Computed values

Q: What does r2SCAN+rVV10 give for C12H7Cl2NO6 [No. 7]?
A: The E_form is -0.4 eV atom⁻¹.

Q: What does DFT (r2SCAN) give for Rb3Lu(AsO4)2 [P-3m1]?
A: The conduction-band density-of-states effective mass is 0.43 m_0, the conduction-band effective DOS at room temperature is 7.1e+18 cm⁻³, the E_CB2 − E_CB1 is 1.65 eV, the effective mass (holes) is 3.9 m_0, the m_dh* is 5.0 m_0 and the N_v at room temperature is 2.8e+20 cm⁻³.